DFT results

At the ωB97M-V/SMD//B3LYP-D4 with 12 explicit outer waters level, the aqueous species RuO2(H2O)4²⁺ (octahedral, triplet) shows a mean IAO-derived total charge carried by the outer-shell waters of 0.77 e.
At the PBE0-D3(BJ)//ωB97X-D3(BJ) level, gas-phase formation of a rearranged O2CH⁺ ion via e⁻ + ZnCl(O2CH) → ZnCl + O2CH⁺ + 2e⁻ (remark: not checked against measurements) shows an E_th (thermochemical, 0 K) of 11.85 eV.
According to r²SCAN+rVV10, a CoSi2(001)/t-ZrO2(100)/CoSi2(001) capacitor (P42/nmc film, Si-terminated electrodes) under short-circuit boundary conditions (8 cation planes thick, clamped to the polar phase's lattice, pseudocubic indices, fourfold axis in the plane along the polar phase's long axis, fluorite-type CoSi2 strained to fit the film, abrupt single-domain model, at the wider of its two interfaces) (remark: not checked against measurements; the film's middle turned polar; the film reconstructed here) has a density of atomic contacts across the interface between film-side O and electrode-side Si of 7.5 per nm², a shortest distance from a film oxygen atom to an electrode silicon atom of 1.68 angstrom, a mean contact distance d(O_film–Si_electrode) of 1.68 angstrom, a density of atomic contacts across the interface between film-side Zr and electrode-side Si of 30.0 per nm², a shortest distance from a film zirconium atom to an electrode silicon atom of 2.95 angstrom and a mean contact distance d(Zr_film–Si_electrode) of 3.09 angstrom.
At the rev-vdW-DF2//r²SCAN+rVV10 level, the reaction [C2H3O2]* + HfCpCl3 → Cl* + [C2H3O2]Hf(C5H5)Cl2* (HfCpCl3 = trichloro(cyclopentadienyl)hafnium) at a full inhibitor layer of acetic acid (bound by AcOH → C2H3O2* + ½ H2; 7.4 per nm²), less one molecule per cell, on clean tungsten (110) surface (1.48 nm² cell) (remark: not checked against measurements; an unconfirmed saddle) shows a transition-state energy relative to the separated reactants of 2.08 eV and a reaction barrier from the adsorbed state of 2.44 eV.
At the r²SCAN+rVV10 level, the reaction BH2* → BH* + H* (decomposition of an adsorbed fragment; the group's H moves to a surface Si atom that is two bonds from its site) at two neighbouring top atoms (Si-BH2 and bare Si) on otherwise H-passivated 4H-SiC(0001) (0.98 nm² cell) shows a zero-point energy correction to the activation energy of -0.07 eV and a zero-point vibrational energy (ZPVE) correction to the reaction energy of -0.05 eV.
According to ωB97M-V//ωB97X-D3(BJ), the gas-phase dissociation AlMe(O2CH)⁻ (rearranged) → AlMe + O2CH⁻ (remark: not checked against measurements) has a reaction energy for dissociation at 0 K of 1.81 eV.
According to r²SCAN+rVV10, the reaction HfCl4 → HfCl3* + Cl* (dissociative adsorption) on adsorbate-free (10-10) surface of wurtzite-type ZnO (1.34 nm² cell) has a d(Hf–O) at the TS (bond formed) of 2.00 angstrom, a d(Cl–Zn) at the TS (bond formed) of 2.22 angstrom, a TS bond length of the Hf–Cl bond that is cleaved of 3.50 angstrom and a minimum possible magnitude of the imaginary frequency at the saddle point of 75 cm-1.
At the harmonic transition-state theory on RPBE//rev-vdW-DF2 level, the reaction Al(CH3)2Cl* → Al(CH3)2* + Cl* on Al-terminated θ-CuAl2(001) precovered with 2.2 acac per nm² (1.83 nm² cell, acac: acetylacetonate) (remark: the layer has a lower arrangement that the search missed; the saddle has no imaginary mode on a rigid slab; the surface itself rearranges; any barrier to entering the layer is left out; may be too fast, as any rise to the separated fragments isn't counted) shows a base-10 logarithm of the reaction probability per incident gas molecule at 300 °C, if not blocked by the layer of -16.6.
At the transition-state theory on rev-vdW-DF2//r²SCAN+rVV10 level, MoCl5 adsorbed on a full inhibitor layer of butylsilane (bound by SiH3(nBu) + H* → SiC4H11* + H2; 2.7 per nm²), less one molecule per cell, on amorphous Al2O3 with 7.2×10¹⁴ OH/cm² (1.11 nm² cell) (remark: not checked against measurements; one patch of a glass that a learned potential made; the slab has a lower form; with estimated vibrations) shows an activation energy of non-dissociative desorption at 400 °C (Arrhenius) of 1.07 eV, a log10 of the molecular desorption rate constant in s⁻¹ at 250 °C of 7.8, a log10 of the molecular desorption rate constant in s⁻¹ at 400 °C of 10.1 and a log10 of the molecular desorption rate constant in s⁻¹ at 550 °C of 11.6.
According to r²SCAN on HSE06 geometries, a nearest-neighbor V_N–V_B pair in zinc-blende BN (charge +1, spin 1/2, about Cs symmetry, nucleus: N with 4 B at 1.56 to 1.58 Å, 2.44 Å from the atom with the most spin, mean of 2 alike) (remark: in a test radical the isotropic part was over 25% off the all-electron value) has an a_iso(¹⁴N) of 7.71 MHz and a ¹⁴N dipolar HFCC A_dip (A∥ = A_iso + 2A_dip) of 2.55 MHz.
According to optB88-vdW//rev-vdW-DF2, the reaction Ru(dmbd)(CO)* → Ru(dmbd)* + CO* on Ru(0001) (dmbd: 2,3-dimethylbutadiene) (remark: the same calculation in rev-vdW-DF2 missed its lab check) has an E_a from the adsorbed reactant of 0.19 eV.
At the scalar-relativistic r²SCAN level, an isolated pair of neutral Na and Zn atoms (lowest electronic state found, the interaction energy over the bare nuclei's repulsion) (remark: not checked against measurements) shows a V(r)/[Z₁Z₂e²/(4πε₀r)] at a separation of 1.6 Å of 0.00193, a V(r)/[Z₁Z₂e²/(4πε₀r)] at a separation of 1.8 Å of 0.00118, a V(r)/[Z₁Z₂e²/(4πε₀r)] at a separation of 2 Å of 0.000694, a V(r)/[Z₁Z₂e²/(4πε₀r)] at a separation of 2.2 Å of 0.000368, a V(r)/[Z₁Z₂e²/(4πε₀r)] at a separation of 2.4 Å of 0.000154 and a V(r)/[Z₁Z₂e²/(4πε₀r)] at a separation of 2.6 Å of 1.95e-05.
At the ωB97X-D3(BJ) level, gaseous CoCp(OH2)⁺ (quartet, cation of: aqua(cyclopentadienyl)cobalt) shows a Co partial atomic charge (Hirshfeld) of 0.48 e, a Hirshfeld charge on the Cp ligand of 0.20 e, a Hirshfeld charge on the aqua ligand of 0.32 e, a Hirshfeld spin on Co of 2.56, a Hirshfeld spin density on the cyclopentadienyl ligand of 0.39 and a Hirshfeld spin population on the aqua ligand of 0.04.
At the CCSD(T)//ωB97X-D3(BJ) level, gaseous NbO(NH2) (name: amidooxoniobium) (remark: not checked against measurements; a ground state's spin is unsure) shows an adiabatic electron affinity E_ea of 1.04 eV and an anion vertical detachment energy of 1.20 eV.
At the DD-r²SCAN level, Ag on Hf's site in monoclinic HfO2 (P21/c) (net spin 1 μB at charge +2 and 0 μB at charge +1, in a metastable form at charge +1) (remark: such values missed their lab check) shows an effective harmonic phonon energy of the q = +2 potential energy curve in the +2/+1 configuration coordinate diagram of 27 meV, a Franck–Condon relaxation energy in charge state +1 after a vertical transition from charge state +2 of 1.23 eV, a S_HR in charge state +1, from the geometry of charge state +2 of 36, an effective harmonic phonon energy of the q = +1 potential energy curve in the +2/+1 configuration coordinate diagram of 30 meV and a PL FWHM (0 K, electron capture, initial charge +2) of 0.53 eV.
At the r²SCAN ΔSCF on r²SCAN+rVV10 geometries level, a C atom (in CH3; bonded to 3 H, and to Si of the surface) of reacted AlMe2(OiPr) (split into C4H10AlFO (with F from the slab, on F) and CH3 (on Si)) on β-Si3N4(0001) with 6.0 F and 6.0 NH per nm² (coverage 0.67 per nm²) (remark: not checked against measurements; other products may be lower) shows a chemical shift of the carbon 1s binding energy relative to carbon bound to 3 H and Al in dimethylaluminium isopropoxide vapour of -0.34 eV, an initial-state part of the C 1s shift (relative to C bonded to 3 H and Al in gaseous AlMe2(OiPr)) of 0.80 eV and a final-state (screening) part of the C 1s shift (relative to C bonded to 3 H and Al in gaseous AlMe2(OiPr)) of -1.14 eV.